BaAl2ZrO6 in R-3, #148
functional: DFT-PBEsol
remark: doubtful
hole mass (harmonic mean over directions): 2.120 m_e